When NaCsGeF₆ (F4̄3m) is calculated with DFT (r2SCAN) (remark: doubtful: it includes the strain energy of another functional's geometry), the ΔEf is -2.93 eV/atom.
When GaTaSe₄ (P2/m) (under uniaxial strain of -1.5% in the [001] direction) is calculated with PBE+D3(BJ), the cell length a is 5.882 Å, the unit-cell parameter b is 3.544 Å, the c lattice constant is 6.409 Å, the mass per unit volume is 7.045 g/cm³, the mean nearest-neighbour (NN) spacing is 2.557 Å and the shortest Ta–neighbor distance in the first coordination shell is 2.579 Å.
We ran DFT-LDA on Sr₂HfTaO₆ (C2/m) and found that its ΔEf is -3.72 eV/atom.
When HfZrPtAl (F4̄3m) is calculated with DFT (PBE), the ΔEf is -0.37 eV/atom.